Computed values

FrMo(SO4)2 (P-3, no. 147) was studied in r2SCAN+U shifted to the HSE06 gap, where its E_onset (direct absorption, α = 1/μm) equals 4.76 eV, its calculated onset–gap separation (E_onset − E_gap) equals 0.81 eV, its E_onset (direct absorption, α = 10/μm) equals 6.17 eV, its α_direct at λ = 589 nm equals 0.00 per μm and its ideal solar cell efficiency for a 0.5 μm thick absorber with direct absorption only equals 0.0 %.
Mg2VF6 (P42/mnm, no. 136) was studied in r2SCAN+U shifted to the HSE06 gap, where its E_onset (direct absorption, α = 1/μm) equals 7.69 eV, its calculated onset–gap separation (E_onset − E_gap) equals 3.80 eV, its E_onset (direct absorption, α = 10/μm) equals 9.62 eV, its α_direct at λ = 589 nm equals 0.00 per μm and its ideal solar cell efficiency for a 0.5 μm thick absorber with direct absorption only equals 0.0 %.